Simulation summary

Crystal, Space group, Case, Functional, Remark, ¹¹⁵In nuclear quadrupole coupling constant [MHz], Voronoi spin population of the atom [electrons]
bixbyite In2O3, "Ia-3, no. 206", "tellurium on the oxygen site, charge +1, spin 1/2, about C1 symmetry, nucleus: In with 6 O at 2.12 to 2.25 Å, 4.24 Å from the atom with the most spin", r²SCAN on HSE06 geometries, this charge is never the stable one, 145, 0.008